Simulation summary

A silicon–vacancy defect pair (SiIn–VIn) in cubic In2O3 (charge -2, on the In site with 6 O at 2.18 Å and the In site with 6 O at 2.13 to 2.23 Å, atom: Si with 4 O at 1.63 to 1.68 Å, part of the defect) was studied in HSE06 ΔSCF on r2SCAN geometries (remark: such values missed their lab check; the frozen core may make Si's shifts 10 to 20% too large), where its Si 2p core-level shift with respect to Si_In in the +1 charge state equals -1.54 eV.
Within HSE06 on r2SCAN geometries, a Ga atom (bonded to 5 O; 3.41 Å from the defect) at interstitial H (charge -1; as H on metal; nearest metals In at 2.0 Å, In at 2.0 Å, In at 2.5 Å, In at 3.0 Å and Zn at 3.1 Å) in amorphous mixed oxide of indium, gallium and zinc in the atomic proportions 10:1:1 (remark: such values missed their lab check; a learned potential made the glass; usually not the lowest form at this charge) is found to have a ⁷¹Ga quadrupolar coupling constant C_Q of 12.6 MHz.
Within r2SCAN+rVV10//rev-vdW-DF2, CH3O* → HCHO* + H* on Al/Rh-terminated RhAl(110) (remark: not checked against measurements) is found to have a ΔE_r (each adsorbed species calculated separately) of 0.30 eV.
amorphous HfO2 with an initial OH density of 6.7 × 10¹⁴ cm⁻², after adsorbing 1.7 × 10¹⁴ HF cm⁻² (surface unit cell of 1.20 nm²) was studied in r2SCAN+rVV10 (remark: a rebuilt layer, which a real surface needn't reach; one patch of a glass that a learned potential made), where its energy of the slab's highest occupied electronic state, with the vacuum level at zero equals -6.18 eV and its lowest unoccupied state of the slab, referenced to the vacuum level equals -1.75 eV.